First-principles data

Crystal  Case  Method  Ionization potential [eV]
MgCdI4  sheet  DFT-LDA  6.4